Calculated properties

Calculations on the reaction ZrI4* + SiI3* → ZrI3* + SiI4* on ZrSi2(021) with Si termination (axis convention c < a < b) with r2SCAN+rVV10//rev-vdW-DF2 (remark: this method puts whole depositions too far uphill) yield a ΔE_rxn (species adsorbed separately) of 0.46 eV.

With HSE, we obtain for F at the O position next to a H interstitial defect (F_O–H_i) in rock-salt MgO (charge +1, spin 1/2, about C3v symmetry, nucleus: Mg with 6 O at 2.08 to 2.12 Å, 3.59 Å from the atom with the most spin, mean of 6 alike) (remark: this charge is never the stable one; the isotropic part lacks core polarization) a ²⁵Mg Fermi contact term a_iso of -0.71 MHz and an anisotropic ²⁵Mg hyperfine coupling constant b (A∥ = a + 2b) of -0.18 MHz.

With ωB97M-V//ωB97X-D3(BJ), we obtain for the gas-phase ligand exchange AlF3 + Si(CH3)3(N(CH3)2) → Al(N(CH3)2)F2 + SiF(CH3)3 (remark: not checked against measurements; the saddle lies below the separated products) an activation enthalpy at 298 K relative to the separated reactants on the singlet surface of -57.5 kJ mol⁻¹.

With r2SCAN+rVV10, we obtain for the reaction Si-C + H2S → Si-SH + H-C of one molecule with one Si-C bond in Si40O40N18C10H14 model of amorphous SiOCN with 11 at.% hydrogen (at one 1.88 Å bond picked as typical, with the attacked Si bonded to 2 O, 1 N and 1 C, and the leaving C to 4 Si at angles of 105°, 111° and 122° to the bond, with the molecule beside it, before it reacts) (remark: the glass is a bond-switching model) a Si–C distance for the scissile bond (attacked to departing atom) of 1.88 angstrom, a r(Si_attacked–S_molecule) of 5.98 angstrom, a S–H distance (S from the molecule, H the transferred atom) of 1.34 angstrom and a r(leaving C···transferred H) of 4.77 angstrom.

With r2SCAN+rVV10//rev-vdW-DF2, we obtain for OH on the (321) surface of molybdenum precovered with 1.2 C6H6 species per nm² (in-plane cell area 1.67 nm²) (remark: the same calculation in rev-vdW-DF2 missed its lab check on clean surfaces; the clean surface's cell may differ in width) a ΔE_ads relative to the clean surface (positive = weaker adsorption) of 0.09 eV.

Calculations on a Ga atom (bonded to 4 O at 1.85 to 1.90 Å) in amorphous Ga2O3 (defect-free, quenched sample 8) with r2SCAN with semicore states (remark: such values missed their lab check; a learned potential made the glass) yield a ⁷¹Ga QCC (C_Q) of -11.7 MHz.

With PBE0-D3(BJ)/SMD//B3LYP-D4, we obtain for the aqueous cleavage of the Zn-O bond of Zn(OH)(H2O)2-OIn(OH)2(H2O) (a cluster model of an oxide of In, Ga, Zn or Sn, such as IGZO or ITO) by HF with H3O⁺ (3 extra explicit H2O, [preassociated etchant] = 1 M, via initial coordination of the entering group to the metal) (remark: this method missed its lab check; includes the metal's uptake of water; the metal may hold too few waters; forms with a further bridge, which can be much lower, were left out) a ΔG_TS1 relative to the sum of the isolated reactants (Zn–F bond making, T = 25 °C) of -74.0 kJ mol⁻¹.

With optB88-vdW//rev-vdW-DF2, we obtain for the reaction Si3H8* + Br* → SiH3SiH2SiH2* + HBr* on Si-terminated NbSi2(10-12) precovered with 6.5 Br per nm² (1.53 nm² cell) (remark: the same calculation in rev-vdW-DF2 missed its lab check on clean surfaces' barriers; the surface itself rearranges; an adsorbed state may be short-lived; the layer rearranges into a higher form than its reference, and a lower one may exist; only an estimate, as no saddle converged) an activation barrier from reactants adsorbed at infinite separation of 2.27 eV and a reverse reaction barrier with respect to separately adsorbed products of 1.62 eV.

With CCSD(T)//ωB97X-D3(BJ), we obtain for the reaction ReOF4(g) + e⁻ → ReF4⁺(g) + O⁻(g) + e⁻ (remark: not checked against measurements; some of this molecule's thresholds have a large triples correction) a thermochemical reaction threshold ΔE(0 K) of 14.79 eV.

With B2GP-PLYP-D3(BJ)//ωB97X-D3(BJ), we obtain for the gas-phase dissociation As(OH)(OiPr)2 → As(OH)(OiPr) + OiPr (remark: not checked against measurements) a D_0 of 3.50 eV.

With HSE06 + one-dimensional multiphonon theory, we obtain for W on Hf's site in HfO2 (space group Pca21) (net spin 1 μB at charge +1 and 2 μB at charge 0) (remark: other routes probably dominate; such values missed their lab check badly, and real capture can be far faster) a σn(T = 300 K) for direct multiphonon capture of an electron at a defect of charge +1 of 7.7e-21 cm², a σn(T = 150 K) for direct multiphonon capture of an electron at a defect of charge +1 of 2.5e-21 cm², a σn(T = 450 K) for direct multiphonon capture of an electron at a defect of charge +1 of 4.4e-20 cm², a Cn (300 K, direct multiphonon capture, defect charge q = +1 before capture) of 6.5e-14 cm³/s and an Eσ for electron capture near 300 K, initial charge state q = +1 of 0.09 eV.

With rev-vdW-DF2, we obtain for an ordered monolayer of the alkyne C20H38 (R-C≡CH → RCC* + ½ H2, R = octadecyl) on bare Al(111) (remark: this kind of calculation missed its lab check) a SAM packing density with the lowest energy per adsorbate (3.63 vs 4.15 vs 4.84) of 4.15 molecules/nm².

With RPBE, we obtain for N at the Se position next to P at the Se position (NSe–PSe) in 2H-WSe2 (2H polytype, at the measured lattice, charge 0, C1 symmetry, local vibrational mode: the highest of 7) a harmonic frequency of 592 cm^-1.

With r²SCAN, we obtain for Hf on Y's site next to a vacancy of O in cubic Y2O3 (space group Ia-3) (charge -1, on the Y site with 6 O at 2.25 to 2.33 Å, atom: Hf with 5 O at 2.07 to 2.39 Å, part of the defect) (remark: the vacancy's electrons may be shared out unevenly) a ground-state Bader charge of Hf of 1.58 e.

Calculations on the etch step *ZnF + HF(g) → *ZnF-F + H (on 1 O), where F is shared with Zn and Zn (HF splitting its H-F bond) on fluorinated wz-ZnO(10-10), 11.9 F/nm² (r(Zn–O) 1.88, 1.93 and 1.99 Å, r(Zn–F) 2.05 Å in the initial state, 1.34 nm² cell) with r2SCAN+rVV10 (remark: the surface is metastable, as it has a lower form) yield an equilibrium length of the product's new Zn-F bond of 2.21 angstrom.

With r2SCAN+rVV10//rev-vdW-DF2, we obtain for SiH3Cl* ⟶ SiH3* + Cl* on a 9.5 nm⁻² Cl-precovered, Si-terminated NiSi2(111) surface (in-plane cell area 1.15 nm²) (remark: not checked against measurements; the surface itself rearranges; the layer rearranges into a higher form than its reference, and a lower one may exist) a ΔE_rxn (species adsorbed separately) of 1.32 eV.

Calculations on an O atom (bonded to 4 In; 3.35 Å from the defect) at an O vacancy with one H 2.7 Å away (charge -1; as H on metal; the missing O was bonded to 2 In and 1 Zn; the metals nearest to the vacant site are Zn at 1.7 Å, In at 1.7 Å, In at 2.3 Å, Zn at 3.2 Å and In at 3.3 Å) in InGaZnO4 in a low-density amorphous state at 5.53 g/cm³ with HSE06 on r2SCAN geometries (remark: such values missed their lab check; a learned potential made the glass; metals trap two of the electrons, and in HSE06 such forms are almost never as stable as charge +1) yield an electric quadrupole coupling constant C_Q of the O-17 nucleus of -2.06 MHz.

With harmonic transition-state theory on RPBE//rev-vdW-DF2, we obtain for the reaction Ni(CH2CHCH2)(Cp)* → Ni(CH2CCH2)(Cp)* + H* on Ni-terminated δ-Ni2Si(100) (axes b < a < c) precovered with 7.6 H per nm² (in-plane cell area 1.05 nm²) (remark: the layer rearranges into a higher form than its reference, and a lower one may exist; an adsorbate's ring lies on the surface, and has nearly left its metal; the surface itself rearranges; only an estimate, as no saddle converged; may be too fast, as any rise to the separated fragments isn't counted; the reactant is unbound in this method, so this means little) a log10 of the forward rate coefficient in s⁻¹ at 200 °C of 3.8, a log10 of the forward rate coefficient in s⁻¹ at 300 °C of 5.5 and a log10 of the forward rate coefficient in s⁻¹ at 400 °C of 6.7.

Calculations on the reaction O-H* + ZrI4 → O-ZrI3* + HI (first ligand exchange) on hydroxylated α-Al2O3(0001), with 15.3 bridging OH per nm² (in-plane supercell area of 1.37 nm²) with r2SCAN+rVV10 (remark: not checked against measurements) yield an energy of adsorption of the unreacted species (exothermic taken as negative) of -2.79 eV, a reaction energy from separated reactants to separated products of -1.33 eV, an E(separated products) − E(separated reactants) at the best site found of -1.99 eV, a ΔE (separated reactants → adsorbed products, before desorption) of -1.79 eV and a gaseous product desorption energy of 0.46 eV.

Calculations on adsorbed CHCHCHC splitting into adsorbed CHCHC and CH on tetragonal MoSi2(110) with Mo/Si termination with rev-vdW-DF2 yield a breaking C–C bond length in the transition state of 2.14 angstrom, a modulus of the imaginary harmonic frequency of the transition structure on a rigid slab of 329 cm^-1, a Bader charge on the adsorbate in the transition state (net) of -3.15 e and a zero-point vibrational energy correction to the forward reaction barrier of -0.12 eV.

With HSE, we obtain for Ca on Al's site next to Ca on Al's site in wurtzite AlN (space group P63mc) (charge -1, spin 1/2, about Cs symmetry, nucleus: Ca with 4 N at 2.18 to 2.24 Å, part of the defect, 2.21 Å from the atom with the most spin) an eQV_zz/h for ⁴³Ca of -3.18 MHz, a η_EFG of 0.77, a site spin magnetisation (Voronoi-cell integration) of 0.036 electrons, a s-projected spin magnetization within the atom's PAW sphere of 0.003 electrons, a p-orbital spin population in the atom's PAW sphere of 0.010 electrons and a d contribution to the site's PAW-sphere spin magnetisation of 0.024 electrons.

Calculations on a single P atom adsorbed on monolayer 1T-PtSe2 with GGA-PBEsol (remark: the same calculation in r2SCAN+rVV10 missed its lab check on barriers; the adatom is metastable, as it's lower once it enters or rearranges the surface; it may sink or react before it hops) yield a lowest hopping diffusion barrier of 1.083 eV.

Calculations on a wurtzite-phase Al0.67Sc0.33N (0001) layer between two grounded Ti-terminated TiN (111) contacts (8 cation planes thick, ordered alloy with zigzag chains of the rarer cation, rock-salt TiN strained to fit the film, abrupt single-domain model, with Ta in place of the metal of the electrode's first plane at its top interface, polarized away from the top interface, at the interface that the polarization points away from) with r2SCAN+rVV10 (remark: not checked against measurements; the electrode is strained by up to 5.6%; an electrode reconstructed) yield a distance between the film's outermost cation plane and the first electrode plane of 2.52 angstrom, a rumpling of the electrode's first atomic plane of 0.13 angstrom, a net Bader charge on the half of the electrode adjacent to the interface of 4.97 e/nm², an average net charge on the film's outermost nitrogen atoms from Bader analysis of -2.11 e and a largest outward offset of the film's N from its terminal cation layer of 0.88 angstrom.

Calculations on TaLiO3(10-11) (space group R3c) (LiNbO3-type, slab thickness 16.9 Å, relaxation in 1×1 periodicity, corrugated cleavage interlocking by 0.60 Å, O outermost on each face, O lying 2.49 Å under the outermost atom of one face) with r²SCAN (remark: may depend on the slab's thickness; the slab may have begun to change phase, so it may depend on the thickness) yield an outward displacement from the ideal bulk position of -0.11 angstrom, an in-plane displacement from the bulk position of 0.20 angstrom, a q_Bader of -1.23 e and a shortest O-Ta interatomic distance of 1.857 angstrom.

Calculations on Zr diffusion within the Σ5 symmetric tilt grain boundary with (210) boundary plane and [001] tilt axis in fcc Rh with GGA-PBEsol (remark: the same calculation in r2SCAN missed its lab check) yield an Em of the Zr–vacancy complex on Rh sites, ∥ [001] of 2.28 eV, an Em of the Zr–vacancy complex on Rh sites, ∥ [1-20] of 2.64 eV, an Em^[001] (Zr interstitial/interstitialcy) of 1.85 eV and an Em^[1-20] (Zr interstitial/interstitialcy) of 2.32 eV.

Calculations on an O vacancy with 2 N in place of 2 O beside it near the interface of amorphous La2O3 on amorphous SiO2 (0.5 Å into the amorphous La2O3 from interface 1) with HSE (remark: one site in one model) yield a spin-only total magnetic moment of the supercell, charge state +3 of 1 μ_B and a Hirshfeld spin moment of the N atom carrying the most spin, charge state +3 of 0.58 μ_B.

With rev-vdW-DF2 with HSE06 band edges, we obtain for K at the Hf position (KHf) in ordered Hf0.5Zr0.5O2 (space group P-1) (ordered compound, μi set to the pure elements) (remark: not checked against measurements) a defect formation energy at mid-gap of 8.56 eV and a most stable charge state with the Fermi level at midgap of -3 e.

Calculations on vanadium at the Ga position in zinc-blende GaAs (charge 0, spin 1, about Td symmetry, nucleus: V with 4 As at 2.47 Å, part of the defect and with the most spin) with PBEsol on HSE06 geometries (remark: transition-metal guests' couplings missed their lab check; the orbital term is left out, and may be large) yield an A_iso(⁵¹V) of -49.1 MHz and a dipolar ⁵¹V hyperfine coupling T (A∥ = a_iso + 2T) of 0.00 MHz.

With HSE06 ΔSCF on r2SCAN geometries, we obtain for an O atom (neighbours Zn at 1.97 Å (which has 4 O), Zn at 1.98 Å (4 O), Zn at 1.99 Å (4 O), In at 2.10 Å (5 O); 3.58 Å from the defect) at an O vacancy (charge +2; the missing O was bonded to 1 In and 2 Zn; nearest metals In at 2.1 Å, Zn at 2.3 Å, Zn at 2.4 Å, Zn at 3.1 Å and Zn at 3.1 Å) in In-Zn-O in the amorphous phase (In:Zn at. ratio 1:5) (remark: not checked against measurements; a learned potential made the glass; without the cell's charged background, about 0.2 eV higher per unit of positive charge) an oxygen 1s core-level binding energy minus its mean value in the film without defects of 0.11 eV.

With r2SCAN+rVV10, we obtain for the etch step *OH + *OH → *O + H2O(g) (H2O forming from OH and a neighbouring OH; once the site has reacted with 2 HF) on clean rutile SnO2(110) surface (simulation cell of 1.29 nm²) (remark: sensitive to the slab's thickness; the initial surface may have a lower form) a computed pre-reaction bandgap of the thin slab with surface states of 1.46 eV.

Calculations on the reaction Cu(hfac)(cod)* → Cu(CF3C(O)CC(CF3)O)(cod)* + H* on Al-terminated θ-CuAl2(001) precovered with 3.8 CH3 per nm² (1.83 nm² cell, cod: 1,5-cyclooctadiene, hfac: hexafluoroacetylacetonate) with r2SCAN+rVV10//rev-vdW-DF2 (remark: the same calculation in rev-vdW-DF2 missed its lab check on clean surfaces' barriers; the surface itself rearranges; a bond is so stretched that an adsorbate may be little more than its pieces; an adsorbed state may be short-lived; it may split as it lands; the search may have missed a lower arrangement of the layer) yield an activation energy from the adsorbed reactant of 2.59 eV.

Calculations on vanadium (V, which isn't a vacancy) on Ti's site in anatase TiO2 (space group I41/amd) (net spin 1 μB at charge +2 and 0 μB at charge +1) with DD-r2SCAN (remark: the same atoms are lower as another defect; the host itself traps this carrier about as well) yield a (2+/1+) level relative to the valence band maximum of 0.89 eV and a (2+/1+) level's depth below the conduction band minimum of 3.08 eV.